According to r2SCAN meta-GGA, yttrium heptatantalate (YTa₇O₁₉) [P6̄c2] ((0001) in-plane biaxial strain of +1.5%) has a strain normal to the (0001) plane of -0.835 %. At the DFT (PBE) level, Y2Mn5Rh3 [Cmc21] shows a net moment of 0.31 μB per atom.